Ba₂CaB₂N₄ (P2₁/c, #14), (101)-oriented surface by r²SCAN+rVV10 => surface energy 0.95 J/m²
Lu27In7ZrN35 (R3), (10-11) surface by r2SCAN => surface energy 1.93 J/m²
ZrAs2 (P4/nmm), (111) surface by r2SCAN => surface energy 0.93 J/m²
Sc₂Ni₁₂Ge₇ (P6̄, #174), (202̄1)-oriented surface, no spin by r2SCAN => surface energy 1.67 J/m²
Hf₂ZrTi₂Os₅Ir₅Al₅ (I4̄m2, #119), (101)-oriented surface by r2SCAN (remark: may be polar) => surface energy 2.90 J/m²
BaY₂S₄ (Pnma, #62), (001)-oriented surface by r²SCAN+rVV10 => surface energy 0.82 J/m²
Mg₂PdTe₂ (I4̄2d, #122), (101)-oriented surface by r²SCAN+rVV10 => surface energy 0.68 J/m²
Sr₄Ti₅O₁₄ (C2/m, #12), (100)-oriented surface by r²SCAN+U => surface energy 1.02 J/m²
Ta₃Co₃GaSiAs (C222, #21), (311)-oriented surface, no spin by r2SCAN (remark: may be polar) => surface energy 2.51 J/m²
Ir₃Be₂Al (P3̄m1, #164), (112̄0)-oriented surface by r2SCAN => surface energy 2.69 J/m²
BiHf4Zr3O16 (P1), (010) surface by r2SCAN (remark: may be polar) => surface energy 1.24 J/m²
LiYTe2 (P-3m1), (0001) surface, another cut by r2SCAN (remark: may be polar) => surface energy 0.80 J/m²
ZrTi4N6 (Cmcm), (130) surface by r2SCAN => surface energy 1.61 J/m²
TiTa₃Si₂ (Cmmm, #65), (201)-oriented surface by r2SCAN => surface energy 2.71 J/m²
CsCl-type MgPd (Pm-3m), (221) surface by r2SCAN => surface energy 1.37 J/m²
HfZrOs4Si2 (P4/mmm), (100) surface by r2SCAN (remark: may be polar) => surface energy 2.31 J/m²